HSE06 + SOC run on 2H-WTe2 (P63/mmc) finished: Seebeck coefficient along a at zero doping and T = 600 K = 27 μV/K, Seebeck coefficient along a at zero doping and T = 900 K = -41 μV/K, Seebeck coefficient along c at zero doping and T = 600 K = -801 μV/K, Seebeck coefficient along c at zero doping and T = 900 K = -539 μV/K
r2SCAN + SOC run on Ag₉BS₆ (P1) (remark: The undoped crystal's own electrons and holes change the coefficient by 10 μV/K or more up to 10¹⁸ per cm³ at 600 K and up to 10¹⁹ at 900 K, and the second set's often at heavier doping and lower temperature too. Those values, of which some even have their sign reversed, hang on the gap, and on giving electrons and holes the same relaxation time. r2SCAN usually makes a gap too narrow. HSE06 gives these bands a gap of 1.17 eV) finished: undoped Seebeck coefficient at 600 K = -436 μV/K, undoped Seebeck coefficient at 900 K = -301 μV/K
r2SCAN + SOC run on Sn2O3 (C2/m) finished: Seebeck coefficient along the most conductive principal axis at 900 K without doping = -143 μV/K, Seebeck coeff. (intrinsic, 2nd most conductive direction, 900 K) = -546 μV/K, Seebeck coefficient S of the undoped material at 900 K along the principal axis of lowest conductivity = -773 μV/K
r2SCAN + SOC run on Sr₂BaTe₃ (P3̄m1) finished: undoped Seebeck coefficient at 900 K = -326 μV/K